* Gd$_{7}$ScW$_{12}$O$_{48}$ [R3]: HSE06 electronic contribution to the dielectric constant 2.51, min. optical phonon freq. (Γ point) 34 1/cm, highest zone-centre vibrational frequency including the LO shift 1035 1/cm, negative-permittivity bandwidth in the 770–1250 cm⁻¹ range 122 1/cm
* Tl2Ca2Pb2Mg3Ge4S16 [I-42d]: HSE06 volume 24.0 Å3/atom
* Cu$_{2}$CdO$_{4}$ [I4$_{1}$/a]: r2SCAN+U ΔH$_{f}$ -0.85 eV/atom
* zinc-blende GaAs [F-43m]: HSE06 magnetization M 0.00 μB/atom
* La$_{3}$BiO$_{7}$ [Cmcm]: r²SCAN theoretical density 7.09 g/cm³, energy relative to the most stable decomposition products 10 meV/atom, atomization energy per atom 6.01 eV/atom
* RhTaO$_{4}$ [I4$_{1}$md]: HSE06 calculated bandgap energy 2.74 eV
* Rb$_{3}$CuO$_{3}$ [P2$_{1}$/c], temperature: 300: Boltzmann equation in r2SCAN+U κ$_{l}$,avg at T = 300 K from r²SCAN+U 0.85 W/mK, r2SCAN+U BTE phonon thermal conductivity κ$_{ph}$ in the direction of poorest heat conduction at 300 K 0.62 W/mK, κ$_{lat}$ anisotropy ratio (max/min) at 300 K from BTE calculations using r2SCAN with a Hubbard U correction 1.63, average frequency-normalised phonon broadening at 300 K from r2SCAN+U Boltzmann transport calculations 5.10 %, off-diagonal share of the phonon thermal conductivity at 300 K in an r2SCAN+U BTE calculation 35.00 %
* MnFe2CoAl4 [P4/mmm]: r²SCAN elastic shear modulus 83 GPa, Young modulus 205 GPa
* YCrB$_{4}$ (041) surface [Pbam]: r2SCAN+rVV10 surface energy 2.86 J/m²
* GaAl$_{3}$N$_{4}$ [P3m1]: HSE06 HSE06 lattice thermal conductivity in the a direction at 300 K from the phonon BTE 196.38 W/mK, lattice contribution to the thermal conductivity along b at 300 K (Boltzmann transport, HSE06 hybrid functional) 196.38 W/mK, κ$_{L}$ along c at 300 K (HSE06, phonon BTE) 87.44 W/mK, MFP below which phonons contribute 50% of κ$_{lat}$ at 300 K (HSE06, BTE) 281.5 nm, κ$_{L}$,avg (300 K, isotopically pure, BTE, HSE06) 166.50 W/mK, relative contribution of four-phonon processes to the scattering of heat-carrying modes at 300 K, from the Boltzmann transport equation with HSE06 2.0 %
* MnCo$_{2}$Ga$_{4}$ [P4/mmm]: r²SCAN bulk modulus B$_{0}$ 110 GPa
* FeCo3Ni2 [Cmmm]: r²SCAN magnetization M 1.62 μB/atom
* AcCd2 [Imma]: r²SCAN magnetization M 0.00 μB/atom
* Ba$_{2}$MgTaO$_{6}$ [Fm$\bar{3}$m]: r2SCAN+rVV10 elastic shear modulus 70 GPa, Young modulus 179 GPa
* Pd$_{8}$Ge [Cmmm]: r²SCAN theoretical density 11.06 g/cm³, energy relative to the most stable decomposition products 26 meV/atom, atomization energy per atom 4.26 eV/atom, DOS at E$_{F}$ 1.02 per eV per atom
* LiCa$_{2}$SbO [P4/mmm]: r2SCAN+rVV10 ΔH$_{f}$ -1.93 eV/atom